Task: estimate the ωB97X-D3(BJ) result for gaseous VCl3(NHtBu) (name: (tert-butylamido)trichlorovanadium).
Answer: most positive spin population of an individual chlorine atom from Hirshfeld analysis 0.03 and tert-butylamido ligand spin population (Hirshfeld) -0.07